Calculated properties

Fe$_2$LaC$_3$ (space group Cmcm, #63) / r2SCAN / largest spin moment within a sphere 1.55 μB / best other order less best altermagnet -95 meV per magnetic atom